{"formula": "GaGePd14", "sg": "Amm2", "xc": "r2SCAN", "electrons per atom (filled shells, Pd 4d)": 9.3, "band centre from the Fermi level (filled shells, Pd 4d) [eV]": -2.57, "electrons per atom (filled shells, Ga 4s)": 1.1, "band centre from the Fermi level (filled shells, Ga 4s) [eV]": -7.07, "electrons per atom (filled shells, Ga 4p)": 2.0, "band centre from the Fermi level (filled shells, Ga 4p) [eV]": -4.12}
{"formula": "CoIrSc", "sg": "Imma", "xc": "r2SCAN", "electrons per atom (filled shells, Sc 3d)": 1.9, "band centre from the Fermi level (filled shells, Sc 3d) [eV]": -2.53, "electrons per atom (filled shells, Co 3d)": 7.7, "band centre from the Fermi level (filled shells, Co 3d) [eV]": -2.79, "electrons per atom (filled shells, Ir 5d)": 8.1, "band centre from the Fermi level (filled shells, Ir 5d) [eV]": -3.27}
{"formula": "AuRhZnZr", "sg": "I-4m2", "xc": "r2SCAN", "electrons per atom (filled shells, Zr 4d)": 3.2, "band centre from the Fermi level (filled shells, Zr 4d) [eV]": -3.25, "electrons per atom (filled shells, Rh 4d)": 8.5, "band centre from the Fermi level (filled shells, Rh 4d) [eV]": -2.97, "electrons per atom (filled shells, Au 5d)": 9.5, "band centre from the Fermi level (filled shells, Au 5d) [eV]": -6.06}
{"formula": "Hf2Ir3In2", "sg": "R-3m", "xc": "r2SCAN", "electrons per atom (filled shells, In 5p)": 2.2, "band centre from the Fermi level (filled shells, In 5p) [eV]": -3.66}
{"formula": "behierite (BO4Ta)", "xc": "r2SCAN", "electrons per atom (filled shells, Ta 5d)": 2.3, "band centre from the valence band top (filled shells, Ta 5d) [eV]": -4.40, "electrons per atom (filled shells, B 2p)": 1.0, "band centre from the valence band top (filled shells, B 2p) [eV]": -5.56, "electrons per atom (filled shells, O 2p)": 4.9, "band centre from the valence band top (filled shells, O 2p) [eV]": -3.26}
{"formula": "La3Pd2Zn4", "sg": "C2/m", "xc": "r2SCAN", "electrons per atom (filled shells, La 5d)": 2.5, "band centre from the Fermi level (filled shells, La 5d) [eV]": -2.11, "electrons per atom (filled shells, La 4f)": 0.2, "band centre from the Fermi level (filled shells, La 4f) [eV]": -1.58, "electrons per atom (filled shells, Pd 4d)": 9.3, "band centre from the Fermi level (filled shells, Pd 4d) [eV]": -3.22}
{"formula": "Ga5RuSc6", "sg": "Cmmm", "xc": "r2SCAN", "electrons per atom (filled shells, Sc 3d)": 1.9, "band centre from the Fermi level (filled shells, Sc 3d) [eV]": -2.13, "electrons per atom (filled shells, Ru 4d)": 7.4, "band centre from the Fermi level (filled shells, Ru 4d) [eV]": -2.43, "electrons per atom (filled shells, Ga 4s)": 1.2, "band centre from the Fermi level (filled shells, Ga 4s) [eV]": -6.87}
{"formula": "AlBaZn11", "sg": "C2/m", "xc": "r2SCAN", "electrons per atom (filled shells, Ba 5p)": 6.0, "band centre from the Fermi level (filled shells, Ba 5p) [eV]": -13.17, "electrons per atom (filled shells, Zn 3d)": 10, "band centre from the Fermi level (filled shells, Zn 3d) [eV]": -7.70, "electrons per atom (filled shells, Al 3p)": 3.5, "band centre from the Fermi level (filled shells, Al 3p) [eV]": -3.73}
{"formula": "Ge3Nb10Sn3", "sg": "Fmm2", "xc": "r2SCAN", "electrons per atom (filled shells, Nb 4d)": 4.3, "band centre from the Fermi level (filled shells, Nb 4d) [eV]": -2.24, "electrons per atom (filled shells, Sn 5s)": 1.2, "band centre from the Fermi level (filled shells, Sn 5s) [eV]": -8.49, "electrons per atom (filled shells, Sn 5p)": 2.8, "band centre from the Fermi level (filled shells, Sn 5p) [eV]": -3.37}
{"formula": "BiCdF6Li", "sg": "P-31c", "xc": "r2SCAN", "electrons per atom (filled shells, Bi 6s)": 1.9, "band centre from the valence band top (filled shells, Bi 6s) [eV]": -7.21, "electrons per atom (filled shells, Bi 6p)": 0.9, "band centre from the valence band top (filled shells, Bi 6p) [eV]": -3.95, "electrons per atom (filled shells, Cd 4d)": 9.9, "band centre from the valence band top (filled shells, Cd 4d) [eV]": -5.69}
{"formula": "C10H12N2O8S2", "sg": "P-1", "xc": "r²SCAN+rVV10", "electrons per atom (filled shells, N 2p)": 3.5, "band centre from the valence band top (filled shells, N 2p) [eV]": -6.20, "electrons per atom (filled shells, S 3p)": 1.3, "band centre from the valence band top (filled shells, S 3p) [eV]": -5.76}
{"formula": "Ga3Ti2V2", "sg": "Cmmm", "xc": "r2SCAN", "electrons per atom (filled shells, Ga 4p)": 2.4, "band centre from the Fermi level (filled shells, Ga 4p) [eV]": -3.41}
{"formula": "AgAuBa6Pd2", "sg": "R3", "xc": "r2SCAN", "electrons per atom (filled shells, Au 5d)": 9.8, "band centre from the Fermi level (filled shells, Au 5d) [eV]": -4.79}
{"formula": "AsH36Li3N12Se4", "sg": "I-43m", "xc": "r²SCAN+rVV10", "electrons per atom (filled shells, H 1s)": 0.5, "band centre from the valence band top (filled shells, H 1s) [eV]": -7.22, "electrons per atom (filled shells, Se 4p)": 4.7, "band centre from the valence band top (filled shells, Se 4p) [eV]": -0.87}
{"formula": "C2SnZr4", "sg": "Cmcm", "xc": "r2SCAN", "electrons per atom (filled shells, Zr 4d)": 2.9, "band centre from the Fermi level (filled shells, Zr 4d) [eV]": -2.33, "electrons per atom (filled shells, Sn 5s)": 1.3, "band centre from the Fermi level (filled shells, Sn 5s) [eV]": -8.10, "electrons per atom (filled shells, Sn 5p)": 3.0, "band centre from the Fermi level (filled shells, Sn 5p) [eV]": -2.74}
{"formula": "Te", "sg": "R-3m", "xc": "r²SCAN+rVV10", "electrons per atom (filled shells, Te 5s)": 1.9, "band centre from the Fermi level (filled shells, Te 5s) [eV]": -11.63, "electrons per atom (filled shells, Te 5p)": 4.0, "band centre from the Fermi level (filled shells, Te 5p) [eV]": -3.41}